## Zn0.67Mg0.33O in the flat-layer P6_3/mmc-type hexagonal structure (planarity imposed), cation sites 4.17% occupied by Ti and 4.17% vacant for charge neutrality, fully relaxed Zn28Mg16Ti2O48 supercell, one special quasi-random structure
r²SCAN+rVV10 results
volume/cation: 22.19 Å³
c/a ratio: 1.265

## Ca-doped polar orthorhombic HfO2 (Pca2₁) with Ca on 6.25% of cation sites and charge-compensating vacancies on 3.12% of O sites, (111) layer under equibiaxial strain of 0%, one Hf30Ca2O62 special quasi-random cell, domain-wall-free switching through Pbcm with oxygen displaced across the cation layers
r²SCAN+rVV10 results
transition-state volume per cation: 33.10 Å³
theoretical E_gap (at the transition state): 3.85 eV

## AlN with dual cation substitution by Ga (8.33%) and La (8.33%) in the layered-hexagonal (h-BN-type) phase, layers held planar, fully relaxed Al40Ga4La4N48 supercell, one special quasi-random structure
r²SCAN+rVV10 results
volume/cation: 21.46 Å³
c/a ratio: 1.294

## wurtzite GaN doped with 4.17% Fe on the cation sites, zero stress, single Ga46Fe2N48 SQS, homogeneous polarization switching via the nonpolar h-BN-like phase
r²SCAN+rVV10 results
transition-state volume per cation: 22.21 Å³
c/a ratio at the saddle point: 1.420
theoretical E_gap (at the transition state): 1.54 eV

## tetragonal P42/nmc ZrO2 with Nd substituting 6.25% of the cation sites and charge-compensating vacancies on 1.56% of the O sites, Zr30Nd2O63 SQS supercell, one configuration, matched to the polar phase's (111) plane at +2% biaxial strain, own lowest-energy orientation
r²SCAN+rVV10 results
remark: the tetragonal cell is distorted, and is tetragonal only on average
volume/cation: 34.82 Å³
in-plane film stress, averaged over the two in-plane directions (tensile > 0): 2.8 GPa

## Ca and Zr co-doped wurtzite GaN (16.7% and 16.7% of cation sites, respectively), (0001) thin film, in-plane biaxial strain -2%, one Ga32Ca8Zr8N48 quasirandom supercell, homogeneous ferroelectric switching along the path through the planar h-BN-like configuration
r²SCAN+rVV10 results
transition-state volume per cation: 25.30 Å³
c/a ratio at the saddle point: 1.643
theoretical E_gap (at the transition state): 1.89 eV

## non-polar orthorhombic (Pbcn) Hf0.5Zr0.5O2 with Al on 6.25% of the cation sites and Cl on 3.12% of the anion sites, stress-free, one quasi-random Hf15Zr15Al2O62Cl2 cell
r²SCAN+rVV10 results
volume/cation: 36.08 Å³

## Tb-doped polar orthorhombic HfO2 (Pca2₁) with Tb on 12.5% of cation sites and charge-compensating vacancies on 3.12% of O sites, no applied stress, Hf28Tb4O62 quasirandom supercell (one configuration), homogeneous reversal via polar-spacer layer interchange
r²SCAN+rVV10 results
remark: 4f levels left out
transition-state volume per cation: 34.00 Å³
theoretical E_gap (at the transition state): 4.41 eV

## polar o-ZrO2 co-doped on the cation sublattice with La (6.25%) and Nb (6.25%), biaxially strained (+2%) (001) film, single Zr28La2Nb2O64 SQS, coherent polarization reversal through the tetragonal structure
r²SCAN+rVV10 results
remark: the tetragonal structure is no minimum here, so the path may pass by others
transition-state volume per cation: 35.59 Å³
theoretical E_gap (at the transition state): 3.76 eV

## halite-type ZnS with magnesium replacing 8.33% of the host cations, fully relaxed Zn44Mg4S48 supercell, one special quasi-random structure
r²SCAN+rVV10 results
volume/cation: 32.52 Å³